FeIr3 (Pm-3m), same cell size and shape as UIr3 by PET-OMat-S (machine-learned potential) -> bulk modulus 38 GPa